single Co adatom on the Cu(111) surface alloy with 25 at.% W in the outermost layer / DFT (PBEsol) (remark: the adatom is metastable, as it's lower once it enters or rearranges the surface; functionals disagree on its spin; the added element's arrangement is assumed) / energy change on exchange with a surface atom: -1.160 eV
OH adsorbed on GaN(0001), with H on three in four of the top Ga atoms, coverage 0.95 per nm², reacted: OH2 (with H from the surface, on Ga) / r²SCAN+rVV10 (remark: not checked against measurements; the slab has an unscreened polarization field; other products may be lower) / ΔE_ads, reactive, from the gas phase (exothermic < 0): -3.10 eV
Hf₀.₅Zr₀.₅O₂ in the tetragonal P42/nmc structure with Sc replacing 3.12% of the cations and F replacing 1.56% of the anions, zero pressure, one Zr₁₆Hf₁₅ScO₆₃F SQS / r2SCAN meta-GGA (remark: not checked against measurements) / ε_∞ (mean): 4.87
amorphous InGaZnO₄ slab bearing 6.9 OH per square nanometer of surface, band of the O-H stretch of hydrogen-bonded OH bonded to two Zn (one mode per cell) at the reacting site after the step O-HfCl3* + H2O → O-HfCl2(OH)* + HCl (earlier: HfCl4 binds at O-H and loses Cl as HCl), in-plane cell area of 1.2 nm² / DFT (PBEsol) (remark: such values missed their lab check in r2SCAN+rVV10; one small patch, and a learned potential made the glass; other bonds also changed, which the equation doesn't show; the product may have lower forms) / harmonic vibrational wavenumber ν̃: 3288 1/cm
trigonal FOY, interstitial Pd atom / HSE06 hybrid DFT (remark: a further charge may be stable; a lower state may be missing; the carriers may be the host's own; a charge may not be stable; this method missed its lab check) / highest stable charge q: 4 e
2H-AlN, Cr at the Al position, charge 0, spin 3/2, about Cs symmetry, nucleus: Al with 4 N at 1.89 to 1.90 Å, 3.11 Å from the atom with the most spin, mean of 2 alike / r²SCAN on HSE06 geometries / aluminum-27 nuclear quadrupole coupling eQV_zz/h: 2.02 MHz / Voronoi spin population of the atom: 0.008 electrons
Si atom occupying an Ta site in amorphous Ni₅₀Ta₅₀, unweighted average over sites / PBEsol on r²SCAN geometries (remark: not checked against measurements; a learned potential made the glass; only 2 sites gave a value) / substitution energy relative to bulk Si and bulk Ta: -1.19 eV
Ge-doped AlSb (F-43m, 6.25% of Al sites substituted, 1.1×10²¹ cm⁻³), neutral dopants in a periodic supercell, lattice constants fixed at the undoped r2SCAN+rVV10 values, without SOC / LAK on r²SCAN geometries (remark: not checked against measurements; the conduction band edge is ill-defined) / doping-induced shift ΔE of the lowest sublevel of the split CB edge for minority-spin electrons: -0.288 eV / spectral weight w of the lowest-lying sublevel of the minority-spin conduction-band edge: 32 % / doping-induced energy shift of the second-lowest CBM sublevel, minority spin: 0.079 eV / minority-spin spectral weight of the second-lowest level of the split conduction band edge: 66 %
HfF4(-111), ligand transfer F* + HCl → Cl* + HF, which hands Cl to a top Hf atom (originally bonded to 6 F), 1.78 nm² cell / ωB97M-V//r²SCAN+rVV10 (remark: not checked against measurements) / energy of the most strongly bound state found relative to the separated reactants: -0.52 eV / energy change from the most tightly bound state found to the separated products: 0.73 eV
hydroxylated (0001) surface of wurtzite ZnO with 5.6 bridging OH groups per nm², O atom (bonded to H and C, and to Zn of the surface; donating an H bond to O) of intact adsorbed HCOOH, coverage 0.92 × 10¹⁴ cm⁻² / HSE06 ΔSCF on r²SCAN+rVV10 geometries (remark: the slab has an unscreened polarization field; the slab's own field lowers the top's lines by roughly 0.2 eV against the substrate's; at best metastable, as a reacted form is lower; a bond of the surface opens) / O 1s core ionization energy (relative to the vacuum level of the surface with no adsorbate, calibrated using one experimental peak): 535.80 eV / XPS chemical shift of O 1s from the substrate component: 2.69 eV
reaction Sc(acac)3* → Sc(acac)2* + acac* on Al/Sc-terminated Al3Sc(111) precovered with 1.5 acac per nm², 2.03 nm² cell, acac: acetylacetonate / harmonic transition-state theory on rev-vdW-DF2 (remark: this method missed its lab check on clean surfaces' barriers; the saddle has no imaginary mode on a rigid slab; DFT didn't follow the whole path; may be too fast, as any rise to the separated fragments isn't counted) / log₁₀ of the forward rate constant k_f (s⁻¹) at 200 °C: 2.5 / log₁₀ of the forward rate constant k_f (s⁻¹) at 300 °C: 4.4 / log₁₀ of the forward rate constant k_f (s⁻¹) at 400 °C: 5.6 / log₁₀ of the reaction probability per gas-surface collision at 300 °C, without blocking by the layer: 0.0
orthorhombic N₂OSi₂ in Cmc2₁, sinoite-type, c < b < a setting, (001)[110] shear, all other stress components relaxed / r2SCAN meta-GGA / length of the most stretched Si–N bond at 0% shear strain: 1.720 Å / length of the most stretched Si–N bond at 1.4% shear strain: 1.721 Å / length of the most stretched Si–N bond at 3.5% shear strain: 1.724 Å / length of the most stretched Si–N bond at 7% shear strain: 1.729 Å / length of the most stretched Si–N bond at 10.5% shear strain: 1.734 Å / length of the most stretched Si–N bond at 14% shear strain: 1.741 Å